Simulation summary

## interstitial Ni in amorphous Zn<sub>2</sub>SiO<sub>4</sub>, E<sub>F</sub> at midgap
DD-PBE0 on r2SCAN geometries results
remark: not checked against measurements; a learned potential made the glass
most stable charge state: 2 e